Compound, Symmetry, Case, Theory, N height above the topmost atom of the film [angstrom], Shortest N–Al adsorbate–substrate distance [angstrom]
CuAl₂, #140, "freestanding (110) thin film (t = 3.11 nm), 29-layer slab, Al-terminated on both sides, outermost Al–Al interlayer spacing 1.35 Å before relaxation, ordered N adlayer on the top surface at 4.9 atoms/nm²", r²SCAN, 0.12, 1.81